Computed values

Crystal, Space group, System, Method, Remark, Result
Zr2TiN2, C2/m, -, hybrid DFT (HSE06), -, electronic density of states near the Fermi level (within about 0.4 eV) 0.308 states/eV per atom
Sc9Bi3CN2, No. 164, -, hybrid DFT (HSE06), -, electronic density of states near the Fermi level (within about 0.4 eV) 0.627 states/eV per atom; Sc3BiN–Sc3BiC mixing energy (Pm-3m endmembers as reference) -3.118 meV per atom
CaPd3Si2, No. 44, -, HSE12, -, electronic density of states near the Fermi level (within about 0.4 eV) 0.259 states/eV per atom
SrAu2Ga, No. 194, "silver-for-gold substitution, 1 out of 16", DFT (r2SCAN), -, electronic density of states near the Fermi level (within about 0.4 eV) 0.443 states/eV per atom
Mn5Si3-type Ti5Si3, -, -, optB86b-vdW, -, electronic density of states near the Fermi level (within about 0.4 eV) 0.726 states/eV per atom
fluorite-type PtSn2, No. 225, "antimony-for-platinum substitution, 1 out of 8", SCAN, doubtful, electronic density of states near the Fermi level (within about 0.4 eV) 0.437 states/eV per atom
MgTi3Co4, No. 166, "palladium-for-cobalt substitution (next to 6 Co, 1 Mg and 7 Ti), 1 out of 16", DFT-PBEsol, -, electronic density of states near the Fermi level (within about 0.4 eV) 0.807 states/eV per atom; degree of spin polarisation around E_F 16.03 %; M_tot per cell 6.941 μ_B; maximum atom-resolved spin moment 0.682 μ_B
La2Pt3AgGe4, C222, "Sb substituting for Ge (site 3 of 3), 1 in 12", HSE12s, -, electronic density of states near the Fermi level (within about 0.4 eV) 0.328 states/eV per atom
Nb3Mn5Co3Al, No. 156, -, DFT-PBEsol, -, electronic density of states near the Fermi level (within about 0.4 eV) 1.199 states/eV per atom
Fe3Ga2SiGe3, No. 63, -, hybrid DFT (HSE06), -, electronic density of states near the Fermi level (within about 0.4 eV) 0.170 states/eV per atom
NbMoSi2C4, P3m1, "Al substituting for Mo, 1 in 4", DFT (LDA), -, electronic density of states near the Fermi level (within about 0.4 eV) 0.431 states/eV per atom
Ti2GaN MAX phase, -, "lead-for-titanium substitution, x_Pb = 25%", DFT-PBEsol, -, electronic density of states near the Fermi level (within about 0.4 eV) 0.462 states/eV per atom
Ti3Te2Se2, No. 6, "bromine-for-selenium substitution (site 2 of 4), x_Br = 25%", DFT-PBEsol, -, electronic density of states near the Fermi level (within about 0.4 eV) 0.634 states/eV per atom
NiAs-type TiS, -, "lithium-for-titanium substitution, 1 out of 18", r2SCAN+SOC, -, electronic density of states near the Fermi level (within about 0.4 eV) 0.657 states/eV per atom
Ta2W2S7Te, No. 156, -, DFT-PBEsol, -, electronic density of states near the Fermi level (within about 0.4 eV) 0.357 states/eV per atom
La2Pd3InSi4, P-4m2, -, hybrid DFT (HSE06), -, electronic density of states near the Fermi level (within about 0.4 eV) 0.257 states/eV per atom